Simulation summary

At the r2SCAN level, an O atom (bonded to 1 In and 3 Zn; 3.47 Å from the defect) (the higher in shift of 2 such) at an O vacancy with one H 4.2 Å away (charge -1; as H on metal; the missing O was bonded to 2 In and 2 Zn; the metals nearest to the vacant site are In at 1.6 Å, Zn at 2.0 Å, Zn at 2.5 Å, In at 3.1 Å and Zn at 3.3 Å) in non-crystalline In-Zn oxide of metal composition In:Zn = 1:2 (remark: not checked against measurements; a learned potential made the glass; it may ionize in a larger cell; metals trap two of the electrons, and in HSE06 such forms are almost never as stable as charge +1; without the cell's charged background, about 0.2 eV higher per unit of positive charge; with the core hole its sign may differ) shows an initial-state chemical shift of the O 1s binding energy from its mean in the defect-free film of 0.27 eV and an initial-state chemical shift of the O 1s XPS binding energy from the same atom's defect-free value of 0.01 eV. According to r2SCAN, an O atom (bonded to 2 In and 1 Ga; 3.01 Å from the defect) at an O vacancy (charge +2; the missing O was bonded to 2 Ga and 1 Zn; nearest metals Ga at 1.9 Å, Zn at 2.1 Å, Ga at 2.6 Å, Ga at 3.2 Å and Zn at 3.3 Å) in amorphous In-Ga-Zn oxide (In:Ga:Zn = 1:3:2) (remark: not checked against measurements; a learned potential made the glass; without the cell's charged background, about 0.2 eV higher per unit of positive charge; with the core hole its sign may differ) has an initial-state chemical shift of the O 1s binding energy from its mean in the defect-free film of -0.32 eV and an initial-state chemical shift of the O 1s XPS binding energy from the same atom's defect-free value of 0.14 eV.